Computed values

At the LDA level, Sb2 W3 Zr3 (No. 155) (remark: doubtful: it includes the strain energy of another functional's geometry) shows a formation energy of -0.07 eV/atom.
According to LDA, Ca1 In2 (No. 227) has a formation energy of -0.45 eV/atom.
At the revTPSS level, hexagonal Fe3Ge (remark: doubtful: it includes the strain energy of another functional's geometry) shows a formation energy of -0.18 eV/atom.
At the r²SCAN level, Hf2ZrC3 (P2/m) shows a formation energy of -1.14 eV/atom.